DFT results

crystal	system	functional	remark	¹⁷O quadrupole coupling constant (C_Q) [MHz]	electric field gradient asymmetry parameter
amorphous InGaZnO4 of low density (5.53 g/cm³)	O atom (bonded to 1 Ga and 2 Zn; to 1 In, 1 Ga and 2 Zn without the defect; 2.67 Å from the defect) at an O vacancy (charge +2; the missing O was bonded to 1 Ga and 2 Zn; nearest metals Zn at 2.3 Å, Ga at 2.3 Å, Ga at 3.0 Å, Zn at 3.2 Å and Ga at 3.8 Å)	r2SCAN	such values missed their lab check; a learned potential made the glass; includes a lasting rearrangement of the glass	4.99	0.35